DFT results

Crystal & Space group & System & Method & Remark & Result \\
\hline
gallium(III) antimonide & F-43m & C_Sb substitutional defect at a 90° Shockley partial with Sb core, Burgers vector 1/6⟨112⟩, line along ⟨110⟩, glide plane (111), core structure: glide set, with the double-period reconstruction, one defect per 17.3 Å of line & r2SCAN & - & distance between C and its closest neighboring atom at the core, charge -1 2.02 Å; Loewdin partial charge of the carbon atom at the dislocation core, for overall defect charge -1 -0.74 e; lowest-energy site to core center distance (q = -1) 4.9 Å; Voronoi excess volume, before segregation, of its most favourable core site at charge -1 -5.3 % \\
amorphous In-Ga-Zn oxide (In:Ga:Zn = 1:4:1) & - & O atom (bonded to 2 In and 1 Ga; to 2 In, 1 Ga and 1 Zn without the defect; 3.07 Å from the defect) at an O vacancy (charge +2; the missing O was bonded to 2 Ga and 1 Zn; nearest metals Zn at 2.0 Å, Ga at 2.4 Å, Ga at 3.0 Å, Zn at 3.5 Å and In at 3.6 Å) & r2SCAN & such values missed their lab check; a learned potential made the glass & electric quadrupole coupling constant C_Q of the O-17 nucleus 4.12 MHz; η (EFG) 0.11 \\
α-cristobalite SiO2(101) with OSi(CH3)3 and OH surface densities of 2.4 and 2.4 nm⁻², respectively & - & band of the antisymmetric deformation of CH3 bonded to Si (6 modes per cell) at the reacting site before the step O-H* + HfCl4 → O-HfCl3* + HCl, 1.6 nm² supercell & r²SCAN+rVV10 & such values missed their lab check in r2SCAN+rVV10; one of several forms of this termination & lowest harmonic frequency in the band 1433 cm^-1; max. harmonic freq. in the band 1455 cm^-1 \\
niobium trialuminide & I4/mmm & D0₂₂ structure, uniaxial strain (not stress) normal to (100), lateral lattice constrained & r2SCAN & past the first instability in r2SCAN & true tensile stress at 18% strain 30.0 GPa; true tensile stress at 21% strain 31.6 GPa; true tensile stress at 24% strain 32.1 GPa; true tensile stress at 27% strain 31.7 GPa; true tensile stress at 30% strain 30.8 GPa \\
cleavage of the Si–Cl bond in Si(SiH3)3–Cl (a cluster model of halogen-etched silicon) by HF in aqueous solution & - & 6 additional explicit water molecules, 1 M etchant, associative mechanism & r²SCAN-D4/SMD//B3LYP-D4 & this method missed its lab check & Gibbs free energy of the reactant complex relative to the separated reactants at 25 °C 35.3 kJ mol⁻¹; G_rel of the intermediate (adduct, 25 °C, separated reactants as reference) 8.0 kJ mol⁻¹; relative free energy of the product complex (PC) at 25 °C, with the sum of the isolated reactants set to zero -10.0 kJ mol⁻¹ \\
the reactant complex of the gas-phase abstraction NbI5 + SiCl3 → NbI4 + SiCl3I & - & doublet & r²SCAN-D4//ωB97X-D3(BJ) & not checked against measurements & relative enthalpy at 298 K (vs. separated reactants) -13.9 kJ mol⁻¹ \\
p-OSG (SiCOH) with 2 CH3 per 3 Si (cell composition Si27C18O45H54) & - & reaction Si-O + CH3OH → Si-OCH3 + H-O of one molecule with one Si-O bond, site selected for a low-energy activated complex, Si–O distance 1.64 Å, first shell of 3 O and 1 C for the attacked Si and 2 Si for the leaving O, Si–O–Si = 128° & rev-vdW-DF2 on r²SCAN+rVV10 geometries & not checked against measurements; the glass is a bond-switching model & ΔE(free molecule + empty glass → pre-reaction complex) -0.38 eV \\
hydrogen-terminated Si0.5Ge0.5 (100)-(2×1) with singly capped dimer atoms, modified by adding 2.4 × 10¹⁴ cm⁻² of HCl & - & recoil ejection of Cl from the surface, chlorine at the very top of the slab, attached through 1 Cl–Si bond, recoiling perpendicularly outward, 0 K, 1.22 nm² cell & r²SCAN molecular dynamics & not checked against measurements & minimum recoil energy for the Cl to leave as Cl3Si 4.09 eV \\
zinc-blende GaP & F-43m & Zn on Ga's site next to interstitial H, charge 0, atom: P with 1 Zn at 2.29 Å and 3 Ga at 2.34 to 2.35 Å, 2.3 Å from the defect & PBEsol ΔSCF on r²SCAN geometries & such values missed their lab check, which had only other elements; one k-point can split like atoms by about 0.3 eV & P 2p core-level shift relative to the perfect crystal -0.18 eV \\
hexagonal La2O3 & P-3m1 & Hf on La's site next to interstitial O, charge +2, spin 1/2, about C1 symmetry, nucleus: La with 7 O at 2.35 to 2.75 Å, 2.75 Å from the atom with the most spin & r²SCAN on HSE06 geometries & the isotropic part lacks core polarization & ¹³⁹La Fermi contact hyperfine coupling -25.4 MHz; anisotropic HF constant b of ¹³⁹La (defined by A∥ = a + 2b) -1.45 MHz \\
the reaction Ti(CH3NCH2)(N(CH3)2)2(Cp)* → Ti(N(CH3)2)2(Cp)* + CH3NCH2* on Si/Ti-terminated C54-TiSi2(131) (axes a < b < c) & - & - & harmonic transition-state theory on r²SCAN+rVV10//rev-vdW-DF2 & the same calculation in rev-vdW-DF2 missed its lab check on barriers; the barrier may be too low, as DFT didn't follow the whole path; an earlier saddle may be higher & log10 kb (s⁻¹ per site, unit coverages) at 300 °C -6.2 \\
outward diffusion of C at the Ni-terminated δ-Ni2Si(100) surface & - & axes b < a < c, 1.9 C atoms/nm², from its most stable site 2.15 to 4.3 Å deep to that up to 2.15 Å deep & RPBE + harmonic transition-state theory on rescaled rev-vdW-DF2 geometries and vibrations & not checked against measurements; the saddle leads to a state with a displaced host atom & rate constant at 200 °C expressed as log₁₀(k/s⁻¹) 7.1; rate constant at 300 °C expressed as log₁₀(k/s⁻¹) 8.2; rate constant at 400 °C expressed as log₁₀(k/s⁻¹) 8.9 \\
nickel disilicide & Fm-3m & Rh diffusing by the vacancy mechanism, substitutional on the Si site, paired with a Si vacancy, chemical potentials limited by the elemental phases or spontaneous vacancy formation, competing compounds neglected & r2SCAN & this method missed its lab check; a lower, disordered structure isn't counted; may not be converged with the cell's size; an upper bound; diffusion in real samples may be far faster & Q with thermal equilibrium vacancies (Ni-rich limit) 1.95 eV; Q with thermal equilibrium vacancies (Si-rich limit) 2.12 eV \\
amorphous In-Zn oxide (In:Zn = 2:1) & - & O atom (bonded to 3 In and 1 Zn at 1.93 to 2.28 Å), defect-free, quenched sample 5 & LAK on r²SCAN geometries & such values missed their lab check; a learned potential made the glass & electric quadrupole coupling constant C_Q of the O-17 nucleus 1.48 MHz \\
hafnium dioxide & Pca21 & Y-Y pair (Y_Hf–Y_Hf), most favourable atomic arrangement for each defect charge & HSE06 & the pair may not be bound; its two charges lie on unlike sites or axes; not checked against measurements & charge-state transition level (2-/0) referenced to the VBM 0.82 eV; ∂(ε(0/-2) − E_VBM)/∂P -10 meV/GPa; pressure coefficient of the energy separation from the (0/-2) level up to the CBM 19 meV/GPa \\
initially clean Al(100) surface with O at a coverage of 3.1 × 10¹⁴ cm⁻² & - & recoil ejection of O from the surface, outermost O atom with 3 O-Al bonds to the surface, recoil along the outward surface normal, 1.27 nm² cell, 0 K & RPBE on r²SCAN geometries & the same calculation in r2SCAN missed its lab check on differences between elements' cohesive energies & single-point removal energy of neutral O with no geometry optimization 7.33 eV \\
alpha-quartz germanium oxide & - & B-on-Ge substitution, spin state with total moment 2 μB for defect charge +1 and 1 μB for defect charge 0, metastable form of the defect at charge +1 & HISS & the same atoms are lower as another defect; from an extrapolated curve; such barriers missed their lab check, and real ones can be far lower & electron capture barrier Eb (classical, CCD, initial charge state q = +1) 2.44 eV; classical barrier to hole trapping by the defect in charge state 0, from configuration-coordinate curves 0.06 eV; Marcus activation energy for hole capture by the defect in charge state 0 0.08 eV \\
amorphous gallium zinc oxide with an atomic Ga:Zn ratio of 1:2 & - & Zn atom (bonded to 4 O; 3.27 Å from the defect) at an O vacancy (charge +2; the missing O was bonded to 1 Ga and 2 Zn; nearest metals Zn at 2.1 Å, Zn at 2.1 Å, Ga at 2.5 Å, Zn at 2.9 Å and Zn at 3.3 Å) & r2SCAN & such values missed their lab check; a learned potential made the glass; includes a lasting rearrangement of the glass & ⁶⁷Zn NQCC (C_Q) 15.0 MHz; η (EFG) 0.20 \\
SiH3Cl* → SiH2Cl* + H* on Si-terminated PtSi(011) (b < a < c) with 5.1 F nm⁻² preadsorbed & - & 1.58 nm² surface supercell & r²SCAN+rVV10//rev-vdW-DF2 & the same calculation in rev-vdW-DF2 missed its lab check on clean surfaces' barriers; it binds differently on the clean surface; the top lies below the separated reactants or products & transition-state energy relative to that on the clean surface, both referenced to the gas phase 0.09 eV \\
indium monophosphide & - & H-Se pair (H_i–Se_P), charge 0, C3v symmetry, local vibrational mode: the highest of 2 found about its light atoms, mainly a stretch of In-H & r2SCAN & rough, as the stretch pulls hard on its neighbours & H→D isotope shift of the defect's harmonic vibrational frequency -385.4 cm^-1; harmonic isotopic frequency ratio ω_H/ωD (D substituted for the H atom of the defect) 1.409 \\
P in-diffusion saddle point for the mixed Al–Ir termination of IrAl(110) & - & areal density 2.0 P nm⁻², hop between the lowest-energy on-surface site and the lowest-energy site 2.15–4.3 Å beneath the surface & rev-vdW-DF2 & a whole plane shifted sideways, so it may depend on the slab's size; rough, as the saddle is mainly a motion of other atoms; the saddle leads to a state with a displaced host atom & frozen-host vibration frequency of the phosphorus atom for the softer of its two modes transverse to the path 288 cm^-1; larger of the two phosphorus normal-mode frequencies transverse to the reaction path with the host immobilized 456 cm^-1 \\
2H-molybdenum(IV) sulfide & P63/mmc & Re-on-Mo substitution, 2H polytype, at the measured lattice, charge +1, atom: S with 1 Re at 2.38 Å and 2 Mo at 2.40 Å, 2.4 Å from the defect & r2SCAN & - & S Bader charge q (ground state) -0.55 e; change in S Bader charge relative to the perfect crystal 0.07 e \\
CHCCHC* → 2 CHC* on Ir(100) & - & - & r²SCAN+rVV10//rev-vdW-DF2 & the same calculation in rev-vdW-DF2 missed its lab check & barrier height from the adsorbed reactant to the transition state 1.38 eV \\
near-interface Ge dangling-bond defect backed by one Ge and two Si at SiO2 on relaxed Si0.5Ge0.5(001) & - & 0.5 Å into the Si0.5Ge0.5 from interface 2, total charge 0, reaction: Ge• + HF → Ge-F + H & r²SCAN+rVV10 & one path at one site in one model; not checked against measurements & reaction energy ΔEr with non-interacting reactants and non-interacting products 0.96 eV \\
the reaction Rh(CH2CHCH2)3(g) + 9/4 chd(g) → Rh(s) + 15/4 C6H6(g) + 21/4 H2(g) & - & chd: 1,3-cyclohexadiene & ωB97M-V with measured sublimation enthalpies & this method missed its lab check & reaction enthalpy ΔH at T = 298 K -2.26 eV \\
amorphous indium gallium oxide with an atomic In:Ga ratio of 1:2 & - & O atom (of a hydroxyl; neighbours Ga at 1.91 Å (which has 4 O), In at 2.29 Å (6 O), In at 2.33 Å (6 O); H at 0.991 Å; 0.99 Å from the defect) at interstitial H (charge +1; as a hydroxyl; nearest metals Ga at 2.4 Å, Ga at 2.5 Å, In at 2.5 Å, Ga at 2.6 Å and In at 2.8 Å) & LAK ΔSCF on r²SCAN geometries & a learned potential made the glass; without the cell's charged background, about 0.2 eV higher per unit of positive charge & ΔBE(O 1s) relative to the O mean in the defect-free film 1.79 eV \\
shorted metal-ferroelectric-metal structure of Pca2_1 Hf0.5Zr0.5O2(001) with Mo(110) as top and bottom electrodes & - & 8 cation planes thick, ordered alloy, bcc Mo strained to fit the film, abrupt single-domain model, polarization counted from cubic fluorite, with Sr in place of all the outermost cations and 1 O removed for each outermost cation at its top interface, polarized toward the top interface & RPBE on r²SCAN+rVV10 geometries & the same calculation in HSE06 missed its lab check; the film became distorted at an interface & n-type SBH (polarization away from the interface) 1.72 eV; electron Schottky barrier height with polarization pointing toward the interface 2.43 eV; p-type Schottky barrier with polarisation pointing away from the interface 2.46 eV; φBp at the interface where P points from the film into the electrode 1.75 eV \\
In-Ga-Zn oxide (amorphous, 1:1:4 metal atomic ratio) & - & Zn atom (bonded to 4 O; 3.72 Å from the defect) at interstitial H (charge -1; as H on metal; nearest metals Zn at 1.7 Å, In at 2.0 Å, Zn at 2.8 Å, In at 3.3 Å and Zn at 3.4 Å) & LAK on r²SCAN geometries & such values missed their lab check; a learned potential made the glass; usually not the lowest form at this charge & ⁶⁷Zn NQCC (C_Q) 48.1 MHz \\
a single Ti adatom at an A step (with a square microfacet) of Os(0001) & - & - & transition-state theory on PBEsol with r²SCAN+rVV10's prefactor & the same calculation in r2SCAN+rVV10 missed its lab check on barriers; the prefactor is assumed, and may be tenfold off & rate constant k(25 °C) per path for descent of the step by the exchange mechanism 6.5e-06 s⁻¹; rate constant k(100 °C) per path for descent of the step by the exchange mechanism 0.024 s⁻¹; rate constant k(250 °C) per path for descent of the step by the exchange mechanism 280 s⁻¹; rate constant k(400 °C) per path for descent of the step by the exchange mechanism 51000 s⁻¹ \\
pristine Ti(0001) & - & ordered monolayer of the amine C18H39N (R-NH2 → RNH2*, R = octadecyl), areal density 3.85 nm⁻², 2-molecule supercell & optB88-vdW on rev-vdW-DF2 geometries & this kind of calculation missed its lab check; r2SCAN+rVV10's magnetism here may be an artefact; such changes were mostly too negative; noisy by about 0.05 eV; without spin, though the layer may be magnetic & work function shift relative to the uncoated surface -2.42 eV \\
SrO-terminated tetragonal SrTiO3(001), initially clean, with 7.4 HBr nm⁻² adsorbed & - & surface unit cell of 1.21 nm² & HSE06//r²SCAN+rVV10 & a rebuilt layer, which a real surface needn't reach & ΔV_vac relative to the unmodified surface, referenced to the bulk-like potential in the slab interior 3.94 eV \\
bare cubic TaN(100), distorted & - & surface N atom (bonded to 5 Ta, and to Ti of the adsorbate; 0.6 Å below the adsorbate-free surface's top heavy atom) beside intact adsorbed Ti(OiPr)4, coverage 0.65 per nm² & r²SCAN+rVV10 & the thin slab distorts; the surface is metastable, as it has a lower form & minimum bond distance r_min(N–Ta) 2.16 Å; longest N-Ta bond distance 2.24 Å; N–Ti bond length to the adsorbate 2.00 Å \\